Simulation summary

Within GAM, a neutral cobalt-site vacancy (V_Co) (next to 11 Co and 1 Rh) in Co8Rh (space group I4/mmm, tetragonal) (calculated in a cell of 27 atoms) is found to have an electronic DOS in a window of about ±0.4 eV centered on the Fermi energy of 1.091 states/eV per atom, an electron spin polarization in an energy window around E_F of -75.11 %, a net spin magnetization integrated over the cell of 43.5 μB and a maximum site-projected spin moment of 1.872 μB.
Neutral interstitial carbon (C_i) in Ni3Cu2Ge2 (space group R-3m, rhombohedral) (calculated in a cell of 28 atoms) was studied in DFT (PBEsol), where its electronic DOS in a window of about ±0.4 eV centered on the Fermi energy equals 0.441 states/eV per atom.
Within r²SCAN+rVV10, IrCo2Ni3Si6 (space group Pmm2) is found to have an electronic DOS in a window of about ±0.4 eV centered on the Fermi energy of 0.266 states/eV per atom, an electron spin polarization in an energy window around E_F of -21.75 % and a maximum site-projected spin moment of 0.630 μB.
Within HSE06 hybrid DFT, a neutral native iridium interstitial (Ir_i) in Ir4VLa2Si3 (space group P-4m2, tetragonal) (calculated in a cell of 30 atoms) is found to have an electronic DOS in a window of about ±0.4 eV centered on the Fermi energy of 0.363 states/eV per atom, an electron spin polarization in an energy window around E_F of 0.51 % and a maximum site-projected spin moment of 1.452 μB.
GaZnBa (space group Pnma, orthorhombic) was studied in r2SCAN meta-GGA, where its electronic DOS in a window of about ±0.4 eV centered on the Fermi energy equals 0.633 states/eV per atom.
Neutral interstitial oxygen (O_i) in CuIr4La2Si3 (space group P-4m2, tetragonal) (calculated in a cell of 30 atoms) was studied in HSE06 hybrid DFT, where its electronic DOS in a window of about ±0.4 eV centered on the Fermi energy equals 0.353 states/eV per atom.
Ti3HfC2N2 (space group C2/m, monoclinic) was studied in r2SCAN meta-GGA, where its electronic DOS in a window of about ±0.4 eV centered on the Fermi energy equals 0.325 states/eV per atom.
Ge substituting for Sn in Pd5SnP (space group P4/mmm) (1 in 4) was studied in r2SCAN meta-GGA, where its electronic DOS in a window of about ±0.4 eV centered on the Fermi energy equals 0.394 states/eV per atom.
Within r²SCAN+SOC, gold replacing copper (Au_Cu) in Zn3Cu2Y (space group P6/mmm, hexagonal) (sublattice concentration 1/12) is found to have an electronic DOS in a window of about ±0.4 eV centered on the Fermi energy of 0.433 states/eV per atom.
A neutral silver-site vacancy (V_Ag) (site 2 of 3) in AlAg2Pd3 (space group C2/m, monoclinic) (calculated in a cell of 36 atoms) was studied in r2SCAN meta-GGA, where its electronic DOS in a window of about ±0.4 eV centered on the Fermi energy equals 0.256 states/eV per atom.
A neutral gallium-on-chromium antisite (Ga_Cr) in GaNiCr4S8 (space group I-4m2, tetragonal) (calculated in a cell of 28 atoms) was studied in r²SCAN+rVV10 (remark: doubtful: the cells may be in different spin or electronic states, so their differences needn't come from the stated change), where its electronic DOS in a window of about ±0.4 eV centered on the Fermi energy equals 0.159 states/eV per atom and its electron spin polarization in an energy window around E_F equals -75.61 %.
Hf3S4Te2 (space group P3m1, trigonal) was studied in EV93, where its electronic DOS in a window of about ±0.4 eV centered on the Fermi energy equals 0.203 states/eV per atom.
Within r²SCAN+SOC, lead replacing aluminum (Pb_Al) (next to 8 Al and 4 Cu) in Al7Cu (space group Cm, monoclinic) (sublattice concentration 1/42) is found to have an electronic DOS in a window of about ±0.4 eV centered on the Fermi energy of 0.338 states/eV per atom.
Within DFT (PBEsol), In substituting for Sb in HfTiSb (space group P4/nmm) (1 in 8) is found to have an electronic DOS in a window of about ±0.4 eV centered on the Fermi energy of 0.654 states/eV per atom.
Within r2SCAN meta-GGA, Pd substituting for Ni (site 3 of 5) in Fe4Co3Ni9 (space group P-4m2) (11.1% Pd) is found to have an electronic DOS in a window of about ±0.4 eV centered on the Fermi energy of 0.582 states/eV per atom, an electron spin polarization in an energy window around E_F of -51.68 %, a net spin magnetization integrated over the cell of 23.22 μB and a maximum site-projected spin moment of 3.263 μB.
Within OFR2, 211 MAX phase AlCr2C is found to have an electronic DOS in a window of about ±0.4 eV centered on the Fermi energy of 0.838 states/eV per atom.
Within mBEEF, a neutral tungsten-site vacancy (V_W) in Al12W2NbTi (space group Pmmm, orthorhombic) (calculated in a cell of 32 atoms) is found to have an electronic DOS in a window of about ±0.4 eV centered on the Fermi energy of 0.274 states/eV per atom.
Within r2SCAN meta-GGA, Y8GeP3S4 (space group R-3m, rhombohedral) (remark: doubtful) is found to have an electronic DOS in a window of about ±0.4 eV centered on the Fermi energy of 0.253 states/eV per atom.
A neutral tungsten-site vacancy (V_W) in W2Si (space group I4/mcm, tetragonal) (calculated in a cell of 24 atoms) was studied in DFT (PBEsol), where its electronic DOS in a window of about ±0.4 eV centered on the Fermi energy equals 0.578 states/eV per atom.
A neutral sulfur-on-tungsten antisite (S_W) (next to 6 Se) in VWS2Se2 (space group P3m1, trigonal) (calculated in a cell of 36 atoms) was studied in rVV10, where its electronic DOS in a window of about ±0.4 eV centered on the Fermi energy equals 0.387 states/eV per atom, its electron spin polarization in an energy window around E_F equals -25.71 %, its net spin magnetization integrated over the cell equals 5.053 μB and its maximum site-projected spin moment equals 0.789 μB.
Neutral interstitial carbon (C_i) in GaNi2Mg3 (space group Fd-3m, cubic) (calculated in a cell of 24 atoms) was studied in r2SCAN meta-GGA, where its electronic DOS in a window of about ±0.4 eV centered on the Fermi energy equals 0.416 states/eV per atom.
Gallium replacing gold (Ga_Au) (site 3 of 3) in AgAu5 (space group P-6m2, hexagonal) (5% Ga doping) was studied in WC (remark: doubtful: the k-mesh, or the interpolation on it, may be too coarse), where its electronic DOS in a window of about ±0.4 eV centered on the Fermi energy equals 0.314 states/eV per atom.
A neutral aluminum-on-scandium antisite (Al_Sc) in AlGaZnSc (space group Pmmm, orthorhombic) (calculated in a cell of 32 atoms) was studied in BEEF-vdW, where its electronic DOS in a window of about ±0.4 eV centered on the Fermi energy equals 0.362 states/eV per atom.
Within r2SCAN meta-GGA, P substituting for N (site 1 of 5) in Ti3Cr3CN5 (space group P3m1) (1 in 20) (remark: not the ground state) is found to have an electronic DOS in a window of about ±0.4 eV centered on the Fermi energy of 0.361 states/eV per atom and a maximum site-projected spin moment of 2.616 μB.